Calculated properties

Calculations on the gas-phase ion-pair formation e⁻ + Nb(NtBu) → Nb⁻ + NtBu⁺ (rearranged) + e⁻ with r²SCAN-D4//ωB97X-D3(BJ) (remark: not checked against measurements; an atom's spin-orbit lowering may be too small) yield a thermochemical threshold energy at 0 K of 10.52 eV.

Calculations on the gas-phase dissociative electron attachment e⁻ + C3F6 → CF3CCF2 + F⁻ (parent molecule: hexafluoropropene) with CCSD(T)//ωB97X-D3(BJ) (remark: not checked against measurements) yield a thermochemical threshold energy at 0 K of 1.76 eV.

With r²SCAN-D4//ωB97X-D3(BJ), we obtain for dissociative electron attachment to gas-phase MoF₂ yielding F⁻ and MoF (remark: not checked against measurements) a thermochemical threshold energy at 0 K of 1.96 eV.

Calculations on the gas-phase electron–CF₂Br₂ collision process yielding the CF₂Br⁺ fragment ion, a neutral Br atom and 2 free electrons with r²SCAN-D4//ωB97X-D3(BJ) yield a thermochemical threshold energy at 0 K of 11.07 eV.